Computed values

r²SCAN+rVV10 gives an O atom (bonded to Ru, and to As and In of the surface) of intact adsorbed RuO4 on bare In0.5Ga0.5As(110) (coverage 0.69 per nm²) (remark: the alloy is an ordered stand-in; a bond of the surface opens) a bond length O-Ru of 1.94 Å, a bond length O-As (to the surface) of 1.90 Å, a bond length O-In (to the surface) of 2.32 Å and a height above the adsorbate-free surface's top heavy atom of 0.8 Å.